DFT results

[hybrid DFT (HSE06)] Cd₆S₃Te₂Se (space group P31m, trigonal) (remark: doubtful: it includes the strain energy of another functional's geometry): energy of mixing from Cd2SSe and Cd2STe in the P3m1 structure = -0.567 meV/atom
[DFT-PBEsol] Li₂Nb₂N₃F₃ (space group C2, monoclinic): formation energy = -1.85 eV/atom
[PET-OMat-S+D3(BJ) (machine-learned potential)] hexagonal sodium antimonide, substitutional Zn on the Na site (ZnNa) (11-fold site), substitution level 1/18: substitution energy = 1.17 eV
[DFT (LDA)] beta-indium monoselenide, substitutional Ge on the In site (GeIn), substitution level 1/16 (remark: doubtful): net spin moment of the cell = 0.207 μB, largest spin moment on one atom = 0.021 μB
[rSCAN] InGaAl4N6 (space group Cm) (remark: doubtful): hole mass (harmonic mean over directions) = 0.930 m_e
[PET-MAD-S 1.6 (machine-learned potential)] (010)-oriented HfMoP₂ surface (space group Imm2, orthorhombic), film 3.4 angstroms in thickness: surface energy = 2.06 J/m2
[vdW-DF2] orthorhombic Bi2Se3 (space group Pnma), (001) surface, 17.1 Å film: electron affinity = 4.47 eV
[DFT-PBEsol] YRu2Si2 (space group I4/mmm), (100) surface, 8.3 Å film: surface energy = 2.47 J/m2
[DFT-PBE] InAl3N2P2 (space group Pm): lattice constant a = 5.907 Å, lattice constant b = 3.584 Å, lattice constant c = 6.284 Å, density = 3.567 g/cm³, mean distance to the nearest neighbour = 2.049 Å, β of the conventional cell = 90.14 °
[DFT-PBE] CaYScTe₂Se₂ (space group P2/m, monoclinic) (remark: doubtful): electron effective mass = 0.34 m_e
[DFT-PBEsol] Li₂TaNbO₆ (space group R3̄, rhombohedral): lattice constant a = 5.162 Å, lattice constant c = 13.72 Å, density = 6.037 g/cm³, mean distance to the nearest neighbour = 1.982 Å, shortest distance between two atoms = 1.980 Å
[TPSS] tausonite (strontium titanate), substitutional La on the Sr site (LaSr), substitution level 1/8 (remark: doubtful: it includes the strain energy of another functional's geometry): substitution energy = -1.19 eV
[DFT (r2SCAN)] (100)-oriented HZO surface (space group Pmmn, orthorhombic), film 5.4 angstroms in thickness: ionization potential = 4.88 eV
[MACE-MPA-0 (machine-learned potential)] YLuTaNbO₈ (space group P2, monoclinic): shear modulus (Hill average) = 57.68 GPa, Young's modulus (Hill average) = 150.1 GPa, highest zone-centre vibration of the computed cell = 772.5 cm⁻¹, energy of mixing from Lu2TaNbO8 and Y2TaNbO8 in the P2 structure = 2.758 meV/atom, Poisson's ratio (Hill average) = 0.301, longitudinal speed of sound in a polycrystal = 5.228 km/s
[DFT-PBEsol] RuCoNiAl (space group F4̄3m, cubic): lattice constant a = 5.745 Å, density = 8.608 g/cm³, mean distance to the nearest neighbour = 2.487 Å, shortest distance between two atoms = 2.487 Å
[DFT (r2SCAN)] Pb3C2Ge (space group P3m1), (11-20) surface, 3.9 Å film: mean distance to the nearest neighbour = 2.135 Å, distance between the film's outermost nuclei = 4.050 Å, shortest distance between two atoms = 1.809 Å
[DFT-PBEsol] Be₃La₂As₄ (space group P6̄m2, hexagonal): lattice constant a = 7.631 Å, lattice constant c = 4.216 Å, density = 4.721 g/cm³, mean distance to the nearest neighbour = 2.370 Å, mean distance from La to its 6 nearest neighbours = 3.049 Å
[DFT (r2SCAN)] LiAgTa₂Te₆ (space group C2/m, monoclinic) (remark: doubtful: it includes the strain energy of another functional's geometry): formation energy = -0.38 eV/atom
[DFT-PBEsol] (001)-oriented cesium strontium bromide surface (space group Pnma, orthorhombic), film 16.2 angstroms in thickness: ionization potential = 6.53 eV
[PBE+D3(BJ)] WMoS₄ (space group R3m, rhombohedral), neutral Mo vacancy (VMo), 24 atoms per supercell (remark: doubtful: the moment doesn't fit the electron count, so bands are partly filled on this k-mesh): calculated gap between filled and empty levels = 0.000 eV
[DFT-PBEsol] SnSi₅ (space group I4̄m2, tetragonal), neutral Si-on-Sn antisite defect (SiSn), 30 atoms per supercell: mean outward shift of the defect site's first shell of neighbours = -0.172 Å, largest shift of a host atom = 0.173 Å
[DFT-PBE] CaMgO4 (space group P21/c) (remark: doubtful: it includes the strain energy of another functional's geometry): formation energy = -1.71 eV/atom
[DFT-PBE] (010)-oriented WMo₂AlN₄ surface (space group Cm, monoclinic), film 6.2 angstroms in thickness: electron affinity = 3.83 eV
[MACE-MPA-0 (machine-learned potential)] (111)-oriented molybdenum surface (space group Im3̄m, cubic), film 4.5 angstroms in thickness: surface energy = 3.05 J/m2 [experiment: Mo (Im-3m): mean surface energy 1.96 J/m² (solid-vapor, at the melting point)]
[DFT (LDA)] Cd5S2SeTe2 (space group Cm), neutral S interstitial, 30-atom cell, from the pure elements: formation energy = 0.83 eV
[MACE-MPA-0 (machine-learned potential)] TiW (space group P2₁/m, monoclinic): volume = 16.2 Å³/atom
[r²SCAN+rVV10] Y2O3 (space group R-3c), (0001) surface, 5.1 Å film: electron affinity = 0.98 eV [experiment: Y2O3 (Ia-3): electron affinity 1.84 eV]
[DFT (LDA)] B₃Al₄NAs₆ (space group Cm, monoclinic), substitutional In on the B site (InB) (site 1 of 3), substitution level 1/9: calculated gap between filled and empty levels = 0.000 eV
[SCAN] ThFeB₄ (space group Cmmm, orthorhombic): magnetic moment = 0.32 μB/atom
[DFT (LDA)] 2H-lead iodide, sheet, 2 ML: ionization potential = 6.50 eV
[WC] NbW₂Mo (space group P2/m, monoclinic), at a (001) biaxial strain of +1%, indices referred to the ordered structure's axes: density of states within about 0.4 eV of the Fermi level = 0.451 states/eV per atom
[MS2] TiTaNbC₃ (space group P3m1, trigonal), neutral Nb-on-Ti antisite defect (NbTi), 24 atoms per supercell: density of states within about 0.4 eV of the Fermi level = 0.330 states/eV per atom